Simulation summary

formula	space group	system	theory	remark	result
Sr4Ni	Cmcm	-	r2SCAN+rVV10	-	crystal density 3.13 g/cc; formation energy with respect to competing phases 35 meV per atom; E_coh per atom 2.51 eV atom⁻¹; DOS at the Fermi level 0.47 per eV per atom
AgCd2GaSe2S2	Cm	-	r2SCAN+rVV10	-	B_0 52 GPa
LiCa2FeN2	P4_2/mnm	-	r2SCAN	-	crystal density 3.01 g/cc; formation energy with respect to competing phases 1 meV per atom; E_coh per atom 4.09 eV atom⁻¹
CsRu2As2	I4/mmm	-	r2SCAN	-	crystal density 6.60 g/cc; formation energy with respect to competing phases -78 meV per atom; E_coh per atom 4.29 eV atom⁻¹; DOS at the Fermi level 0.59 per eV per atom
Cs2NaSbCl6 double perovskite	Fm-3m	(110) surface plane	r2SCAN+rVV10	-	E_surf 0.28 J/m2
AuAlS2	P3m1	-	r2SCAN	-	crystal density 6.59 g/cc; formation energy with respect to competing phases 185 meV per atom; E_coh per atom 3.89 eV atom⁻¹
Y3Au3Sb4	I-43d	(110) surface	HSE06, as a correction to r2SCAN+rVV10	about 0.4 eV less on a face of like energy	HSE06 E_vac − E_VBM at the most stable surface 5.05 eV; E_vac − E_C (HSE06) 4.09 eV
Na3Ca3AlP4	P6_3mc	-	r2SCAN	-	ΔH_f -1.03 eV atom⁻¹
Mg2As2O7·2H2O	P21/c	interstitial Ag	r2SCAN	may include the filling of a band	Ag binding energy (one added atom) -2.86 eV
ZrTi2Ge	P4_2/n	-	r2SCAN	-	ΔH_f -0.51 eV atom⁻¹
Rh6In5Ga	Cmmm	-	r2SCAN	-	crystal density 10.92 g/cc; formation energy with respect to competing phases 24 meV per atom; E_coh per atom 4.48 eV atom⁻¹; DOS at the Fermi level 0.56 per eV per atom
Sc4TeS2	R-3m	(10-17) surface plane	r2SCAN	-	r2SCAN molecular adsorption energy of H2 -0.18 eV
NaPbBi2	Cmm2	-	r2SCAN	-	ΔH_f -0.17 eV atom⁻¹
ZrSnI6	P-31c	-	r2SCAN+rVV10	-	total magnetic moment per atom 0.00 μ_B/atom
Ca32ZrTi7N32	P1	-	r2SCANh	-	crystal density 3.15 g/cc; formation energy with respect to competing phases 2 meV per atom
Ba2AgScO4	P4/mmm	-	HSE06	-	calculated minimum vertical gap between the valence and conduction bands 3.31 eV; calculated band gap including spin-orbit coupling 3.10 eV